## Bi2Al2NaRbSb6 [#31], temperature: 300
Boltzmann equation in PET-MAD, on a structure that the potential relaxed and DFT didn't results
relative coherence contribution to the lattice thermal conductivity at 300 K (BTE, machine-learned potential): 17.67 %
proportion of heat-carrying phonon scattering due to 4-phonon interactions at 300 K (Peierls-Boltzmann equation, machine-learning force field): 22.5 %
mean free path above which phonons carry half of the heat at 300 K (Boltzmann transport, machine-learned potential): 7.4 nm
lattice thermal conductivity κ_a at 300 K (Boltzmann transport, ML potential): 1.01 W/(m·K)
b-axis lattice thermal conductivity at 300 K (machine-learned interatomic potential, phonon BTE): 0.29 W/(m·K)
κ_L along c at 300 K (MLIP-BTE): 0.31 W/(m·K)

## zinc-blende aluminium antimonide, temperature: 300, grain: 20
Boltzmann equation in PET-MAD, on a structure that the potential relaxed and DFT didn't results
relative coherence contribution to the lattice thermal conductivity at 300 K (BTE, machine-learned potential): 1.04 %
proportion of heat-carrying phonon scattering due to 4-phonon interactions at 300 K (Peierls-Boltzmann equation, machine-learning force field): 24.4 %
mean free path above which phonons carry half of the heat at 300 K (Boltzmann transport, machine-learned potential): 315.7 nm
lattice thermal conductivity κ_a at 300 K (Boltzmann transport, ML potential): 45.66 W/(m·K)
b-axis lattice thermal conductivity at 300 K (machine-learned interatomic potential, phonon BTE): 45.66 W/(m·K)
κ_L along c at 300 K (MLIP-BTE): 45.66 W/(m·K)
experimental value: thermal conductivity = 0.57 W/(cm K) (cubic, 300 K), thermal conductivity = 60 W/(m K) (sphalerite, 300 K)

## AgInTeSe [Pna21], temperature: 300
Boltzmann equation in PET-MAD, on a structure that the potential relaxed and DFT didn't results
relative coherence contribution to the lattice thermal conductivity at 300 K (BTE, machine-learned potential): 8.99 %
proportion of heat-carrying phonon scattering due to 4-phonon interactions at 300 K (Peierls-Boltzmann equation, machine-learning force field): 25.4 %
mean free path above which phonons carry half of the heat at 300 K (Boltzmann transport, machine-learned potential): 69.1 nm
lattice thermal conductivity κ_a at 300 K (Boltzmann transport, ML potential): 1.03 W/(m·K)
b-axis lattice thermal conductivity at 300 K (machine-learned interatomic potential, phonon BTE): 1.01 W/(m·K)
κ_L along c at 300 K (MLIP-BTE): 1.22 W/(m·K)

## BiNiCoHf2CaSb2 [#156], temperature: 300
Boltzmann equation in PET-MAD, on a structure that the potential relaxed and DFT didn't results
relative coherence contribution to the lattice thermal conductivity at 300 K (BTE, machine-learned potential): 6.00 %
proportion of heat-carrying phonon scattering due to 4-phonon interactions at 300 K (Peierls-Boltzmann equation, machine-learning force field): 7.0 %
mean free path above which phonons carry half of the heat at 300 K (Boltzmann transport, machine-learned potential): 19.4 nm
lattice thermal conductivity κ_a at 300 K (Boltzmann transport, ML potential): 2.90 W/(m·K)
b-axis lattice thermal conductivity at 300 K (machine-learned interatomic potential, phonon BTE): 2.90 W/(m·K)
κ_L along c at 300 K (MLIP-BTE): 0.83 W/(m·K)